DFT results

Zr5CuSb3 (P63/mcm) / r2SCAN meta-GGA / formation enthalpy -0.78 eV per atom
triclinic C14H10ClNO3S (P-1, No. 2) / HSE06 hybrid DFT / calculated E_g 3.60 eV
CrRu2Ir (P4/mmm), 99Ru Mössbauer spectrum / r2SCAN meta-GGA / chemical isomer shift of Ru relative to ruthenium metal -0.01 mm/s / signed quadrupole coupling constant (QCC) of Ru 0.16 mm/s / main component V_zz of the EFG tensor at Ru 2.05 ×10²¹ V/m² / ruthenium electric field gradient (EFG) asymmetry parameter 0.88
rhombohedral Ca2PdAl (R3m, No. 160) / r2SCAN+rVV10 / imaginary part of the interband dielectric function at 0.5 eV 68 / imaginary part of the interband dielectric function at 0.75 eV 16 / imaginary part of the interband dielectric function at 1 eV 11 / imaginary part of the interband dielectric function at 1.25 eV 14 / imaginary part of the interband dielectric function at 1.5 eV 8.2 / imaginary part of the interband dielectric function at 2 eV 3.9
tetragonal Hg4MnTe5 (I-4, No. 82) / r2SCAN+rVV10 / electron density-of-states effective mass 0.040 m0 / effective density of states in the conduction band at 300 K 2e+17 per cm³ / energy of the next same-spin conduction band above the lowest conduction band 1.18 eV / hole effective mass 0.75 m0 / density-of-states mass m_d* for holes 1.8 m0 / effective density of states in the valence band at 300 K 6.2e+19 per cm³
Tl2YInCl6 (R3) / r2SCAN+rVV10 / electron effective mass 1.40 m0
tetragonal LiCu2P2 (I4/mmm, No. 139) / r2SCAN meta-GGA / C11 172 GPa / C12 36.4 GPa / C13 68.8 GPa / C33 224 GPa / C44 44.9 GPa / C66 14.4 GPa
triclinic C8H24Ge2InP (P-1, No. 2) / r2SCAN+rVV10 / volume per atom 10.1 A^3/atom
orthorhombic Ta3SiTe6 (Pnma, No. 62) / r2SCAN+rVV10 / NN Si–Te separation 2.69 Å / NN Ta–Si separation 2.71 Å / NN Ta–Te separation 2.74 Å
K2FeGeTe4 (I-42m) / r2SCAN+rVV10 shifted to the HSE06 gap / static index of refraction (electronic only) 2.85 / electronic contribution to the dielectric constant 8.13 / index of refraction at 589 nm 2.72 / long-wavelength Δn 1.007 / 589 nm birefringence 0.288 / direct-transition absorption onset at α = 1 × 10⁴ cm⁻¹ 1.50 eV
orthorhombic Sc4Ga3Si (Pmm2, No. 25) / r2SCAN meta-GGA (remark: metallic, and in good metals electrons carry most of the heat) / B/G 1.55 / longitudinal wave speed c_L 6.09 km/s / shear wave velocity 3.58 km/s / average acoustic velocity 3.97 km/s / characteristic Debye temperature Θ 440 K / κ_L,min 1.0 W/(m K)
Cu3Nb(PO4)4 (Pm) / r2SCAN meta-GGA / B/G 1.18 / longitudinal wave speed c_L 5.03 km/s / shear wave velocity 3.17 km/s / average acoustic velocity 3.49 km/s / characteristic Debye temperature Θ 459 K / κ_L,min 1.2 W/(m K)
monoclinic LiCeCl5 (C2/c, No. 15) / r2SCAN+rVV10 shifted to the HSE06 gap / refractive index at 589 nm for light polarized at 57° to a 1.86 / refractive index at 589 nm for light polarized along b 1.96 / refractive index n for 589 nm light polarised at 29° to the c axis 1.98
orthorhombic Hf4RhPd (Cmmm, No. 65) / r2SCAN meta-GGA / bulk modulus B 151 GPa
K2ZnSi4O10 (P212121) / r2SCAN with spin–orbit coupling / magnitude of the valence-band spin splitting 1 meV / conduction-electron spin splitting 0.00 meV
monoclinic Pd8Bi2Sb (C2/m, No. 12) / r2SCAN meta-GGA / formation enthalpy -0.29 eV per atom